| crystal | theory | remark | activation energy (Ea) relative to the adsorbed reactant state [eV] |
|---|---|---|---|
| SiHF₂(ads) → SiF₂(ads) + H(ads) on the Mo(111) surface | RPBE//rev-vdW-DF2 | - | 0.29 |
| CH₃NC(CH₂)O(ads) → CH₃NC(CH)O(ads) + H(ads) on the Ru(101̄1) surface | rev-vdW-DF2 | this method missed its lab check | 0.52 |
| the reaction CN* → C* + N* on Ir(111) | r2SCAN+rVV10//rev-vdW-DF2 | the same calculation in rev-vdW-DF2 missed its lab check | 1.57 |
| the reaction SiFI3* → SiFI2* + I* on Si-terminated tetragonal MoSi2(112) | optB88-vdW//rev-vdW-DF2 | the same calculation in rev-vdW-DF2 missed its lab check; an adsorbate has partly split | 0.03 |